PtIn2 [Fm-3m], -2.4% biaxial strain in the (111) plane | HSE06 | minimum optical phonon frequency ω_min at the Γ point (imaginary modes negative): 133.7 1/cm